First-principles data

- BeCdGe2P4 (I-4), Ge on Be's site: r2SCAN with HSE06 band edges (remark: further charges may be stable) emission linewidth at 300 K for hole capture by the +1 charge state 0.30 eV